DFT results

* β-ZrF4(-111) surface, reaction Zr(OCH3)3* + F* → Zr vacancy + ZrF(OCH3)3(g) at a top Zr atom (originally bonded to 6 F), 1.80 nm² surface cell: rev-vdW-DF2//r²SCAN+rVV10 (remark: not checked against measurements; a state may be metastable) E_des of the etch product 2.53 eV
* Sb-substituted ZnSe (F-43m, Se-site dopant fraction 6.25%, dopant concentration 1.4×10²¹ cm⁻³), neutral dopants on a regular lattice, r2SCAN cell of the dopant-free crystal, SOC off: r²SCAN (remark: not checked against measurements; its carriers are neither clearly free nor bound; the valence band edge is ill-defined) theoretical VBM-referenced mean energy of the in-gap impurity band (IB) 0.27 eV, theoretical offset from the valence band maximum to the bottom of the in-gap dopant band 0.00 eV, theoretical in-gap impurity band top (VBM = 0) 0.52 eV, fractional occupation of the impurity band in the band gap 76 %, percentage antimony character of the dopant-induced band in the gap 36 %, contribution of the atoms neighboring Sb to the in-gap impurity band 17 %
* reaction Rh(EtCp)(chd)* → Rh(cyclo[CH2CHCHCHCHCH])(EtCp)* + H* on Rh(211) precovered with 7.9 O per nm², 1.78 nm² cell, chd: 1,3-cyclohexadiene: rev-vdW-DF2 (remark: the layer rearranges into a higher form than its reference, and a lower one may exist) breaking C-H bond distance at the TS 1.69 angstrom, ν_imag of the transition state (magnitude, slab frozen) 684 1/cm, net Bader charge of the adsorbate at the transition state 0.67 e, zero-point energy contribution to the forward activation barrier -0.15 eV
* TiSi2 [Cmcm], free-standing 2.25 nm thick (010) film, 16 atomic layers, both faces Si-terminated and cut 1.99 Å above the next Ti layer, 300 K, current along [100]: r²SCAN (remark: not checked against measurements) width-normalized ballistic conductance at ΔEF = -0.2 eV 13.2 G₀/nm, width-normalized ballistic conductance at ΔEF = -0.1 eV 12.3 G₀/nm, width-normalized ballistic conductance at ΔEF = +0.1 eV 12.2 G₀/nm, width-normalized ballistic conductance at ΔEF = +0.2 eV 11.5 G₀/nm
* diamond (carbon), complex formed by the vacancy and the vacancy, charge -1, spin 1/2, about Cs symmetry, nucleus: C with 3 C at 1.50 Å, with the most spin, mean of 2 alike: r²SCAN on HSE06 geometries (remark: may be spin-contaminated; in a test radical the isotropic part was over 25% off the all-electron value) A_iso(¹³C) 299 MHz, ¹³C anisotropic hyperfine parameter b (A∥ = a + 2b) 54.9 MHz
* amorphous oxide of In and Ga in the atomic ratio 1:1, O atom (bonded to 2 In and 1 Ga; 2.62 Å from the defect) at interstitial H (charge -1; as H on metal; nearest metals In at 1.8 Å, In at 2.0 Å, Ga at 3.1 Å, Ga at 3.5 Å and Ga at 3.7 Å): HSE06 on r²SCAN geometries (remark: such values missed their lab check; a learned potential made the glass; usually not the lowest form at this charge) NQCC C_Q for ¹⁷O 4.68 MHz
* transition state of the gas-phase oxidative addition Ir(Me-amd)(CO) + CH4 → IrH(Me-amd)(CH3)(CO), singlet path, step 2 of 2; Me-amd: N,N'-dimethylacetamidinate: ωB97X-D3(BJ) modulus of the imaginary frequency ω‡ 625 1/cm, overall charge on the first reactant's atoms by Hirshfeld (stockholder) partitioning -0.04 e
* ordinary-density a-SiO2 constructed with a bond-switching algorithm, reaction Si-O + HBr → Si-Br + H-O of one molecule with one Si-O bond, for one representative 1.61 Å Si–O bond, attacked Si coordinated by 4 O, leaving O by 2 Si, Si–O–Si angle 146°: r²SCAN+rVV10 (remark: barely checked against measurements; the glass is a bond-switching model; probably about 0.2 eV too low, to judge by coupled cluster on molecules; the attacked bond doesn't fully break) transition-state energy relative to the gas-phase molecule and pristine glass 2.09 eV, barrier height from the molecule's lowest-energy configuration adjacent to the bond 1.00 eV
* gaseous MgCp(OtBu), name: (tert-butoxo)(cyclopentadienyl)magnesium: ωB97M-V//ωB97X-D3(BJ) O 2p AO contribution to the ionized MO (vertical ionization) 57 %, C 2p AO contribution to the ionized MO (vertical ionization) 36 %, r.m.s. radius of the orbital that loses an electron on vertical ionisation 2.3 angstrom
* zirconium disilicide [Cmcm], substitutional Ru impurity at the Si site, lowest-energy inequivalent site, rich limits bounded by the elemental phases or spontaneous vacancy formation, competing compounds not considered: r²SCAN (remark: not checked against measurements) solution energy of Ru under Zr-rich conditions, relative to bulk Ru -0.11 eV, solution energy of Ru under Si-rich conditions, relative to bulk Ru 0.68 eV
* hafnon (hafnium(IV) silicate), substitutional Er impurity at the Hf site, μi = μi(pure element) for every species: HSE (remark: a lower state may be missing; a hybrid suits this metal reservoir poorly; the guest's 4f shell is frozen; not checked against measurements) defect formation energy E^f for a mid-gap Fermi level 0.42 eV, defect charge state q (EF at midgap) -1 e, E_form at the VBM (q = +1) 3.29 eV, E_form at the VBM (q = -1) 4.04 eV
* (Al, Nb):HfO2, antipolar orthorhombic Pbca, Al/(all cations) = 6.25%, Nb/(all cations) = 6.25%, in-plane lattice fixed to the polar phase's (001) plane at -2% biaxial strain, most stable orientation of this phase, one Hf28Al2Nb2O64 special quasirandom structure: r²SCAN+rVV10 mean qB(Al) 2.60 e, mean qB(Hf) 2.73 e, mean qB(Nb) 2.88 e, mean qB(O) -1.36 e
* reaction Al(CH3)3* → Al(CH3)2* + CH3* on Al-terminated γ-TiAl(110) precovered with 8.8 Cl per nm², surface cell area 1.37 nm²: optB88-vdW//rev-vdW-DF2 (remark: the same calculation in rev-vdW-DF2 missed its lab check on clean surfaces' barriers; the layer has a lower arrangement that the search missed; the surface itself rearranges; counts from the reactant's rearranged layer; the search may have missed a lower arrangement of the layer; may include a further rebuilding of the surface; the layer is metastable; any barrier to entering the layer is left out) transition-state energy relative to the gas-phase reactant -0.44 eV
* clean (10-10) facet of GaN, ordered monolayer of the amine C8H19N (R-NH2 → RNH2*, R = octyl), packing density 2.43 molecules/nm², 2 per supercell: rev-vdW-DF2 (remark: not checked against measurements; protons moved, so the layer isn't quite the equation's product) monolayer formation energy per molecule from the uncoated substrate and the vapor (negative values favorable) -2.42 eV, reaction energy per unit area relative to the uncoated surface and gas-phase molecules (negative = favorable) -5.9 eV/nm²
* CCHN(ads) → CHC(ads) + N(ads) on CoSi2(110) with mixed Co/Si termination: RPBE//rev-vdW-DF2 forward activation barrier from the adsorbed reactant 1.17 eV
* AlCl2I adsorbed on Al-terminated NiAl(100): rev-vdW-DF2 (remark: this method missed its lab check on binding energies; some starts fell apart, so it may be short-lived) ΔG of adsorption at 200 °C and a pressure of 10 Pa, harmonic adsorbate model -1.58 eV, ΔG of adsorption at 300 °C and a pressure of 10 Pa, harmonic adsorbate model -1.32 eV, ΔG of adsorption at 400 °C and a pressure of 10 Pa, harmonic adsorbate model -1.06 eV
* hydroxylated (-111) face of monoclinic-phase ZrO2 bearing 4.5 bridging OH groups per square nanometer, surface O atom (bonded to Zr, and to Hf of the adsorbate; 0.6 Å above the adsorbate-free surface's top heavy atom) beside the adsorbed product of the step O-H* + O-Hf(NMe2)3* → (O)2Hf(NMe2)2* + HNMe2 (earlier: Hf(NMe2)4 binds at O-H and loses NMe2 as HNMe2), areal coverage of 0.75 per square nanometer: HSE06 ΔSCF on r²SCAN+rVV10 geometries (remark: its lab check passed, but had no case like this; the product may have lower forms) EB(O 1s) (adsorbate-free surface E_vac = 0, calibrated to one experimental line) 533.52 eV, ΔEB(O 1s) relative to the substrate line -1.11 eV
* amorphous multicomponent oxide with In, Ga and Zn cations in a mole ratio of 3:2:1, H atom (of a hydroxyl; nearest O at 0.970 and 2.44 Å; its O has Ga at 1.89 Å (which has 4 O), In at 2.22 Å (6 O); H at 1.60 Å) at an O vacancy holding two H (charge +2; as one H on metal and a hydroxyl; the missing O was bonded to 1 In, 1 Ga and 1 Zn; nearest metals Zn at 1.9 Å, Ga at 1.9 Å, In at 2.3 Å, Ga at 3.3 Å and In at 3.7 Å): LAK on r²SCAN geometries (remark: such values missed their lab check, which had only other elements; a learned potential made the glass) NQCC C_Q for ²H 0.277 MHz, electric field gradient asymmetry parameter 0.08
* gallium monoarsenide, complex formed by a substitutional Te impurity at the As site and a substitutional Si impurity at the As site, charge 0, Cs symmetry, local vibrational mode: the 3rd highest of 3, mainly a stretch of Ga-Si: RPBE at r²SCAN's lattice harmonic mode frequency ω (64-site supercell, Brillouin zone sampled at one point) 379 1/cm
* reaction Cu(acac)2(g) + 4 Al(C2H5)3(g) → CuAl2(s) + 2 Al(C2H5)2(acac)(g) + 8 C2H4(g) + 4 H2(g), acac: acetylacetonate: ωB97M(2) with measured sublimation enthalpies and rev-vdW-DF2's formation energy of the solid (remark: the same calculation in ωB97M-V missed its lab check) ΔH_rxn(298 K) 0.89 eV
* second intermediate in the aqueous cleavage of the Si-Si bond of SiH3-SiH3 (a cluster model of silicon) by NH2O⁻, 3 further explicit waters, etchant at 1 mol/L, associative path; at this point: with the bond broken and a new group on the center: ωB97M-V/SMD//B3LYP-D4 IAO charge on the central Si atom 0.98 e, leaving-silicon IAO charge -0.32 e
* first intermediate in the wet etching of silicon nitride by OH⁻(aq), modeled as Si-N bond breaking in the Si(NH2)2(OH)-NHSiH3 cluster, 6 further explicit waters, etchant at 1 mol/L, associative path; at this point: adduct: ωB97M-V/SMD//B3LYP-D4 Si-N Wiberg bond order (bond to the leaving group) 0.68, IAO charge on the central Si atom 1.73 e, leaving-nitrogen IAO charge -1.16 e
* ferroelectric orthorhombic (Pca2_1) Hf0.5Zr0.5O2(001) sandwiched between RuAl(110) electrodes under short-circuit conditions, 8 cation planes thick, ordered alloy, CsCl-type RuAl strained to fit the film, abrupt single-domain model, polarization counted from cubic fluorite, with 1/2 H added for each outermost cation at its top interface, polarized away from the top interface, at the interface that the polarization points away from: r²SCAN+rVV10 (remark: not checked against measurements) vertical distance between the outermost film cations and the electrode's surface plane 2.76 angstrom, buckling of the interfacial electrode plane 0.37 angstrom, Bader charge per unit area of the electrode half nearer the interface 5.28 e/nm², mean H Bader charge (outermost H sites of the film) -0.42 e, mean O Bader charge (outermost O sites of the film) -1.39 e, maximum protrusion of film hydrogen beyond the film's outermost cations 1.79 angstrom
* zinc blende Al0.75Sc0.25N with C on 2.08% of the anion sites and O on 2.08% of the anion sites, σ = 0, single SQS configuration, Al36Sc12CN46O: LDA (remark: the same calculation in HSE06 missed its lab check) theoretical VBM–CBM gap (counting any defect levels) 2.2 eV